DFT results

Q: What does r²SCAN+rVV10 give for hexagonal DyRhIn in #189?
A: The incompressibility is 113 GPa.

Task: estimate the DFT (r²SCAN+U) result for Al2VO5 in Cmcm (start: r²SCAN+U).
Answer: energy gap Eg of the r²SCAN+U calculation used as input to G₀W₀ 0.66 eV

Q: What does r²SCAN+U give for tetragonal SrCo₂(AsO₄)₂ in #110?
A: The ΔEf is -1.8 eV atom⁻¹.

Task: estimate the r2SCAN result for rhombohedral aluminum arsenite in #148.
Answer: atomic volume 13 A^3/atom

Task: estimate the r2SCAN result for Ge2AsTe6 in C2/c.
Answer: incompressibility 24 GPa

Q: What does r²SCAN+rVV10, without spin-orbit coupling, over all directions give for orthorhombic NaLi₂AsO₄ in #31?
A: The effective mass of electrons is 0.53 m_e.

Task: estimate the r²SCANh result for monoclinic Cu₁₆Al₁₅AsSe₁₆S₁₆ in #5.
Answer: net spin moment 0.0 μB per atom

Q: What does r2SCAN give for Sc2GeSe in R-3m?
A: The crystal density is 4.80 g/cc, the E_compound − E_competing phases is 2 meV atom⁻¹, the E_coh per atom is 5.04 eV atom⁻¹ and the density of states at the Fermi energy is 0.15 per eV per atom.

Q: What does r2SCAN give for orthorhombic Co₂NiGe₂(211) in #51?
A: The work function is 4.6 eV.

Task: estimate the r2SCAN result for monoclinic Y₆C₂N in #12.
Answer: maximum atomic magnetic moment μ_max 0.04 Bohr magnetons, magnetization 0.06 T and magnitude of the spin polarisation of the Fermi-level density of states 3 %

Task: estimate the optB86b-vdW result for zinc metagermanate ilmenite.
Answer: ΔEf -1.7 eV atom⁻¹

Q: What does r²SCAN+rVV10 give for orthorhombic BiCuS in #62?
A: The atomic volume is 23 A^3/atom.

Q: What does r²SCAN+rVV10 give for mullite-type YMn₂O₅?
A: The atomic volume is 11 A^3/atom.

Q: What does r²SCAN+rVV10 give for orthorhombic TaW in #65?
A: The ΔEf is -0.1 eV atom⁻¹.

Task: estimate the HSE06 with spin-orbit coupling where it matters, averaged at 300 K, over all directions result for MgGa2SiN4 in Pmn21 (carriers: holes).
Answer: HSE06 mean hole effective mass mh* 1.11 m_e

Q: What does r2SCAN give for β-gallium(III) selenide?
A: The static dielectric constant is 10.

Q: What does r2SCAN give for the (10-17) surface of YZr4N5 in R-3m?
A: The surface energy γ is 1.8 J/m2.

Q: What does HSE06 give for Tm6WO12 in R-3 (remark: 4f levels left out)?
A: The theoretical band gap Eg is 4.4 eV.

Task: estimate the r2SCAN result for orthorhombic TaNb₂B₄ in #71.
Answer: incompressibility 291 GPa

Q: What does r2SCAN give for an isolated Zn solute atom in monoclinic ScHf₅N₅ in #12?
A: The solution energy of Zn is 2.54 eV, the ΔH_sol(Zn) at saturation is 2.87 eV and the ΔV per Zn atom is -2.5 Å³.

Task: estimate the r2SCAN result for the (110) surface of Li2CuAl in F-43m.
Answer: work function 3.8 eV

Q: What does r²SCAN+rVV10 give for rhombohedral lithium hexafluorogallate in #146?
A: The crystal density is 3.59 g/cc, the E_compound − E_competing phases is -16 meV atom⁻¹ and the E_coh per atom is 4.45 eV atom⁻¹.

Task: estimate the r²SCAN+rVV10 result for orthorhombic potassium metatitanate(201) in #63.
Answer: surface energy γ 0.7 J/m2

Q: What does RPBE give for orthorhombic Mn₃NiP₂(010) in #26 (remark: on (010), next to Mn and Ni)?
A: The dissociative chemisorption energy of N₂ with fragments on neighbouring sites at the RPBE level is 0.54 eV.